Calculated properties

SnCdS2 [P-3m1]
functional: PET-MAD-S 1.6 (machine-learned potential)
volume: 22.6 Å³ per atom

TaNbCo3Cu [R3m]
functional: PET-OMat-S (machine-learned potential)
volume: 12.9 Å³ per atom

In3AlP3Sb [Cm]
functional: GAM
volume: 27.2 Å³ per atom

ScAlTa2O8 [Cmmm]
functional: DFT-PBEsol
volume: 11.1 Å³ per atom

Ti4WCu3 [P4/mmm]
functional: DFT-r2SCAN
volume: 14.8 Å³ per atom

BaCaNiSbO6 [F-43m]
functional: TPSS
volume: 12.4 Å³ per atom

LiMgH3 [R3c]
functional: DFT-r2SCAN
volume: 9.4 Å³ per atom

LiAgGa2Se4 [I-4]
functional: MACE-MPA-0 (machine-learned potential)
volume: 25.0 Å³ per atom

TaW4Mo [P-3m1]
functional: WC
volume: 16.0 Å³ per atom

AlGe3C3N [Pm]
functional: DFT-HSE06
volume: 11.6 Å³ per atom

ZrWO4 [Pc]
functional: DFT-r2SCAN
volume: 11.1 Å³ per atom

GaAl3N2P2 [Pm], +3% uniaxial strain parallel to [001]
functional: DFT-r2SCAN
volume: 15.1 Å³ per atom